Q: What does LAK with a full core hole on r2SCAN geometries give for an O atom (neighbours Ga at 1.87 Å (which has 4 O), In at 2.11 Å (4 O), In at 2.15 Å (5 O); 2.5 Å from the defect) at an O vacancy (charge 0; the missing O was bonded to 3 In; nearest metals In at 1.8 Å, In at 2.3 Å, In at 2.3 Å, In at 3.1 Å and In at 3.6 Å) in amorphous InGaZnO_x (In/Ga/Zn molar ratio 10/1/1) (broadening of 1 eV, energy axis shifted so the ZnO peak matches experiment) (remark: not checked against measurements; a learned potential made the glass; it may ionize in a larger cell)?
A: The peak cross-section of the O K-edge absorption (1st of 3 peaks) is 0.91 Mb, the peak cross-section of the O K-edge absorption (2nd of 3 peaks) is 0.88 Mb and the peak cross-section of the O K-edge absorption (3rd of 3 peaks) is 0.34 Mb.

Q: What does DFT (r2SCAN) give for an O atom (bonded to 1 In and 2 Ga; 3.46 Å from the defect) at interstitial H (charge -1; as H on metal; nearest metals Ga at 1.5 Å, Ga at 2.2 Å, Ga at 2.8 Å, Ga at 3.1 Å and Ga at 3.7 Å) in a-In-Ga-O (cation ratio In:Ga = 1:2) (remark: not checked against measurements; a learned potential made the glass; usually not the lowest form at this charge; includes a lasting rearrangement of the glass; without the cell's charged background, about 0.2 eV higher per unit of positive charge; with the core hole its sign may differ)?
A: The initial-state O 1s binding-energy shift (relative to its element's mean in the defect-free film) is -0.15 eV and the initial-state O 1s binding-energy shift (relative to the same atom without the defect) is 0.04 eV.

Q: What does B2GP-PLYP-D3(BJ)//ωB97X-D3(BJ) give for H⁻ formation from gaseous SnH3(SiH3) by electron-induced ion-pair dissociation, leaving SnH2(SiH3)⁺ (remark: not checked against measurements)?
A: The thermochemical threshold energy at 0 K is 9.67 eV.

Task: estimate the RPBE//rev-vdW-DF2 result for NH3* on Co(0001) (remark: the same calculation in rev-vdW-DF2 missed its lab check).
Answer: adsorption energy (negative if bound) -0.41 eV

Q: What does B3LYP-D4/C-PCM give for the second intermediate in the aqueous cleavage of the Si-Si bond of Si(OH)-Si under the dimer of a nine-atom cage cut from Si(100) and capped with H (a cluster model of silicon) by HF2⁻ (3 further explicit waters, etchant at 1 mol/L, associative path; at this point: with the bond broken and a new group on the center)?
A: The Si-Si distance (bond to the leaving group) is 3.957 Å, the Si-F distance (new bond) is 1.639 Å and the angle between the new bond and the bond to the leaving group is 154 degrees.

Q: What does DFT (r2SCAN) give for SiGe (F-43m) with C on 0.926% of the Si sites (2.2×10²⁰ cm⁻³) (ordered alloy, periodic array of neutral dopants, at the undoped r2SCAN lattice, no spin-orbit coupling) (remark: the same calculation in HSE06 missed its lab check)?
A: The calculated change in the band gap on doping (between the host-like band edges) is 0.004 eV.

Q: What does r2SCAN+rVV10//rev-vdW-DF2 give for solid Ru(C5H4Br)(C5H5) (C5H4Br has SMILES Brc1ccc[cH-]1) (molecular solid, P21/m, 2 f.u. per primitive cell) (remark: the same calculation in rev-vdW-DF2 missed its lab check on differences between like compounds)?
A: The static sublimation energy (no vibrations) is 103.5 kJ/mol and the sublimation enthalpy at 298 K is 98.2 kJ/mol.

Task: estimate the PBE0-D3(BJ)//ωB97X-D3(BJ) result for the gas-phase protolysis Ir(C2H4)2Cp + CH3OH → Ir(C2H4)2(CH3O) + CpH (remark: the same calculation in ωB97M-V missed its lab check on activation energies; the saddle lies below the separated products).
Answer: activation enthalpy at 298 K (from separated reactants, singlet path) 115.1 kJ/mol

Q: What does r2SCAN + a Boltzmann size-effect model give for AlB2-type VB2 (P6/mmm) ((0001) top surface, current in that plane and perpendicular to [11-20], single crystal with fully diffuse surfaces) (remark: not checked against measurements; its bulk resistivity comes from a calculation that missed its lab check)?
A: The square-wire resistivity at 295 K (5 nm wide) is 26.1 μΩ cm, the square-wire resistivity at 295 K (10 nm wide) is 17.4 μΩ cm and the square-wire resistivity at 295 K (20 nm wide) is 12.9 μΩ cm.

Task: estimate the DFT (r2SCAN) result for the Al_Ga-Sn_Ga associate in ZnGaInO4 (P2/m, no. 10) (Ga and Zn ordered in rows, charge +1, atom: Sn with 5 O at 1.98 to 2.12 Å, part of the defect).
Answer: Bader charge of Sn (ground state) 2.45 e

Q: What does r2SCAN with semicore states give for a Zn atom (bonded to 4 O at 1.91 to 2.05 Å) in a-In-Zn-O (cation ratio In:Zn = 1:3) (non-defective cell, melt-quench realization 2) (remark: such values missed their lab check; a learned potential made the glass)?
A: The quadrupole coupling C_Q of ⁶⁷Zn is -20.2 MHz.

Q: What does hybrid DFT (HSE06) give for F interstitial in amorphous In-Zn-O (In:Zn = 2:1) (fluoride site at q = -1, bond lengths F–Zn 2.04 Å, F–In 2.21 and 2.54 Å, Fermi level at the CBM, relative to ½F2) (remark: a learned potential made the glass; not checked against measurements; one site in one model)?
A: The formation energy (charge -1) is -2.36 eV.

Task: estimate the B2GP-PLYP-D3(BJ)//ωB97X-D3(BJ) result for gaseous WCl2Br3 (name: tribromodichlorotungsten) (remark: not checked against measurements).
Answer: vertical ionization energy 8.16 eV, adiabatic ionization energy 8.09 eV, vertical electron affinity 3.02 eV, adiabatic electron affinity 3.32 eV and anion vertical detachment energy 3.42 eV

Q: What does PBEsol on rescaled r2SCAN geometries give for a neutral Al vacancy in RhAl (Pm-3m) (removed Al referred to the pure element) (remark: not checked against measurements)?
A: The formation energy is 2.15 eV.

Q: What does optB88-vdW//rev-vdW-DF2 give for the reaction CH3C(C)CH3* → CH3C(C)CH2* + H* on Al-terminated γ-TiAl(110) (remark: the same calculation in rev-vdW-DF2 missed its lab check)?
A: The activation barrier from the adsorbed reactant is 1.13 eV.

Task: estimate the optB88-vdW//rev-vdW-DF2 result for the reaction CuO(dmap)* → Cu(dmap)* + O* on Cu(111) (dmap: 1-dimethylamino-2-propoxide) (remark: this method puts whole depositions too far uphill).
Answer: reaction energy (each species adsorbed separately) 0.20 eV

Q: What does r2SCAN+rVV10 give for the reaction O(surface) + F2(g) → 2 F(surface) + 1/2 O2(g) on initially clean monoclinic ZrO2(-111) with 6.8 O per nm² each replaced by 2 F (cell area 1.33 nm²) (remark: not checked against measurements)?
A: The mean reaction energy (from zero up to this coverage) is -5.07 eV.

Q: What does optB88-vdW//r2SCAN+rVV10 give for an inhibitor layer of hexanethiol (bound by HexSH + OH* → C6H13S* + H2O) on amorphous SiO2 with 4.1 OH per nm² (1.45 nm² cell) (remark: r2SCAN+rVV10 missed its lab check on layers' densities and losses; one patch of a glass that a learned potential made; the slab has a lower form; this layer may not form)?
A: The reaction energy per added molecule (from 0 to 0.7 per nm²) is -0.29 eV, the reaction energy per added molecule (from 0.7 to 1.4 per nm²) is 0.08 eV, the reaction energy per added molecule (from 1.4 to 2.1 per nm²) is -0.03 eV and the reaction energy per added molecule (from 2.1 to 2.8 per nm²) is 0.14 eV.

Q: What does r2SCAN+rVV10 give for layered hexagonal (held flat) AlN with B on 16.7% of the cation sites (clamped to the wurtzite phase's (0001) plane at +2% biaxial strain, one quasi-random Al40B8N48 cell) (remark: not checked against measurements)?
A: The energy relative to the wurtzite film is 285.2 meV per formula unit.

Q: What does r2SCAN+rVV10 give for the reaction In(OCH3)* + 2 F* → In vacancy + InF2(OCH3)(g) at a top In atom (originally bonded to 3 O and 3 F) on fluorinated (111) surface of cubic bixbyite In2O3, 3.4 F atoms/nm² (cell area 1.78 nm²) (remark: not checked against measurements)?
A: The desorption energy of the etch product is 6.89 eV.

Q: What does hybrid DFT (HSE06) give for Sn on Si's site in β-Si3N4 (P63/m) (charge -1, spin 1/2, about Cs symmetry, nucleus: N with 3 Si at 1.74 to 1.77 Å, 3.03 Å from the atom with the most spin) (remark: this charge is never the stable one)?
A: The net p spin on the atom (in its PAW sphere) is 0.012 electrons.

Task: estimate the r2SCAN+rVV10//rev-vdW-DF2 result for the reaction Ir(acac)(CO)2* → Ir(CH3C(O)CHC(CH2)O)(CO)2* + H* on Si-terminated IrSi(011) (axes b < a < c) (acac: acetylacetonate) (remark: this method puts whole depositions too far uphill; a bond is so stretched that an adsorbate may be little more than its pieces).
Answer: reaction energy (each species adsorbed separately) -0.50 eV

Q: What does DFT (PBEsol) give for Cl on the Si site at the Σ11 (113)[1-10] symmetric tilt grain boundary in fluorite CoSi2 (solute coverage of one atom per 0.94 nm²) (remark: not checked against measurements; the fracture surfaces are metastable)?
A: The Rice-Wang change in the work of separation per solute atom (negative if embrittling) (solute at its most stable site on either fracture surface) is -3.42 eV.

Task: estimate the DFT (r2SCAN) result for the Σ31 (7-32)[11-2] symmetric tilt grain boundary in CsCl-type RuAl.
Answer: radius of the largest interstitial hole, to the nearest nucleus 2.20 Å

Q: What does LAK give for PdTa (P4/nmm, no. 129) (r2SCAN-relaxed structure)?
A: The ballistic conductance per area (across the (001) plane) is 0.391 ×10¹⁵ S/m², the ballistic conductance per area (across the (100) plane) is 0.680 ×10¹⁵ S/m², the ballistic conductance per area (across the (110) plane) is 0.649 ×10¹⁵ S/m², the ballistic conductance per area (across the (101) plane) is 0.620 ×10¹⁵ S/m² and the ballistic conductance per area (across the (111) plane) is 0.629 ×10¹⁵ S/m².

Task: estimate the PBEsol on r2SCAN geometries result for Ru-for-Ni substitution in amorphous Ni55W45 (averaged over sites) (remark: not checked against measurements; a learned potential made the glass).
Answer: substitution energy (against bulk Ru and bulk Ni) 0.22 eV

Task: estimate the CCSD(T)//ωB97X-D3(BJ) result for the gas-phase dissociation AlMe3(NH3) → AlMe3 + NH3 (remark: not checked against measurements).
Answer: bond dissociation energy at 0 K 0.99 eV

Q: What does r2SCAN+rVV10 give for the reaction Ru(dmbd)(CO)3 → Ru(dmbd)(CO)2* + CO* (dissociative adsorption; dmbd = 2,3-dimethylbutadiene) on clean Ru(0001) (surface supercell of 1.01 nm²)?
A: The Bader charge of the reacting C atom at the transition state is 0.70 e.

Task: estimate the binary-encounter-Bethe (BEB) theory on Hartree-Fock orbitals with an ωB97M-V threshold result for gaseous In(NH2) (name: amidoindium) (remark: not checked against measurements).
Answer: total electron-impact ionization cross section at 10 eV 0.358 Å², total electron-impact ionization cross section at 12 eV 1.08 Å², total electron-impact ionization cross section at 15 eV 2.04 Å², total electron-impact ionization cross section at 20 eV 3.50 Å², total electron-impact ionization cross section at 30 eV 5.25 Å² and total electron-impact ionization cross section at 50 eV 6.80 Å²

Q: What does ωB97M-V//PBE0-D3(BJ) give for the gas-phase reaction BiF2 → BiF + F (remark: not checked against measurements; spin-orbit coupling is treated only roughly)?
A: The bond dissociation enthalpy at 298 K is 363.9 kJ/mol, the Gibbs energy of reaction at 298 K and 1 bar is 332 kJ/mol, the Gibbs energy of reaction at 500 K and 1 bar is 311 kJ/mol and the Gibbs energy of reaction at 700 K and 1 bar is 289 kJ/mol.

Q: What does LC-ωPBE-D3(BJ)/SMD//B3LYP-D4 with no outer waters give for the aqueous conversion of [Zn(P2O7)(H2O)4]²⁻ (octahedral, singlet, ligand bound by 2 phosphoryl O) to [Zn(P2O7)(H2O)3]²⁻ (trigonal bipyramidal, singlet, ligand bound by 2 phosphoryl O) (balanced by liquid water; ligand, in any protonation state: pyrophosphate) (remark: not checked against measurements)?
A: The standard Gibbs energy change at 25 °C is -1.4 kJ/mol.

Q: What does ωB97M-V/SMD//B3LYP-D4 give for the third transition state in the aqueous cleavage of the Ge-N bond of Ge(OH)3-NHGeH3 (a cluster model of germanium oxynitride) by F⁻ (3 further explicit waters, etchant at 1 mol/L, associative path; at this point: H transfer)?
A: The Ge-N Wiberg bond order (bond to the leaving group) is 0.45, the intrinsic atomic orbital charge on the central Ge is 1.70 e and the intrinsic atomic orbital charge on the leaving N is -0.87 e.